Calculated properties

| Crystal | Symmetry | Method | Median energy of the optical transitions [eV] |
|---|---|---|---|
| CuGaTeS | No. 9 | M06-HF | 11.30 |